A freestanding sheet of monoclinic ZrTiI4 (Cm, #8) (3 layers) was studied in rVV10 (remark: doubtful: the gap is so narrow that the bands may be crossed or inverted), where its computed smallest direct gap equals 0.242 eV. monoclinic HfZr3O8 (Pm, #6) was studied in rMS-RPBEl (remark: doubtful: it includes the strain energy of another functional's geometry), where its energy of mixing from HfO2 and ZrO2 in the Pnma structure equals 0.734 meV/atom.